formula & space group & system & theory & remark & result \\
\hline
rhombohedral ZnSnN$_{2}$ & R3m & - & GGA-PBE & - & lowest optical phonon frequency at Γ (imaginary shown as negative) 92.26 cm⁻¹ \\
TbNi4C4 (terbium nickel carbide) & P42/nmc & - & GGA-PBE & - & atomic volume 9.6 Å^3/atom \\
NiAs-type CrTe & P6$_{3}$/mmc & - & MS2 & not the ground state; doubtful: it includes the strain energy of another functional's geometry & formation energy per atom -0.07 eV/atom \\
monoclinic SnCl$_{4}$ & C2/c & - & PBE+D3(BJ) & doubtful & a 12.21 Å; cell length b 7.218 Å \\
MgCuO2 (magnesium copper oxide) & P-6m2 & - & PBE+U & - & density of electronic states g(E) within roughly 0.2 eV on either side of the Fermi level 0.350 states/eV per atom; average electron speed at the Fermi level 3.373 10⁵ m/s \\
monoclinic LaScNb$_{2}$O$_{8}$ & C2 & on the lattice of LaYNb2O8 & DFT-LDA & - & ⟨d$_{NN}$⟩ 1.959 Å; average distance from the Sc site to its 8 nearest neighbors 2.308 Å \\
ThGa2 & P6/mmm & +1.5% biaxial strain in the (0001) plane, other dimensions held & GGA-PBEsol & - & lowest optical phonon frequency at Γ (imaginary shown as negative) 33.24 cm⁻¹ \\
orthorhombic HfSi$_{5}$C$_{4}$Ge$_{2}$ & Pmm2 & +0.8% biaxial strain in the (100) plane & GFN1-xTB (tight binding) & - & density of electronic states g(E) within roughly 0.4 eV on either side of the Fermi level 0.134 states/eV per atom \\